Simulation summary

formula  space group  system  theory  result
InGa3O6  R3  -1.2% uniaxial strain along [0001]  PBE+D3(BJ)  V/N 10.7 A^3/atom
InGaP2  P3m1, #156  -  SevenNet-l3i5+D3(BJ) (machine-learned potential)  single-crystal elastic constant C44 27.19 GPa; isotropic Poisson ratio (VRH) 0.282; estimated Vickers hardness (empirical correlation) 4.899 GPa; longitudinal acoustic velocity (polycrystalline average) 4.875 km s⁻¹; polycrystalline transverse sound velocity 2.688 km s⁻¹; ΘD (elastic) 314.6 K